crystal; space group; case; theory; remark; result
Ga3AlP4; Pmm2; -3% strain applied along the [001] axis; PBE+D3(BJ); -; "direction-averaged hole mass mh (harmonic mean) 0.256 m_0; strain energy 5.073 meV/atom; longitudinal stress in uniaxial tension (+) or compression (−) -2.515 GPa"
Sc5In2GaN8; Cm; +1.5% uniaxial strain along [100]; LAK; -; direction-averaged hole mass mh (harmonic mean) 0.773 m_0
Sn2CSiO8; C2; -; PBEsol+D3(BJ); doubtful; direction-averaged hole mass mh (harmonic mean) 5.971 m_0
Ba2ZrTiO6; Amm2; under biaxial strain of -3% in the (001) plane; PBEsol; -; "direction-averaged hole mass mh (harmonic mean) 1.425 m_0; mean biaxial stress (tension positive) -10.43 GPa"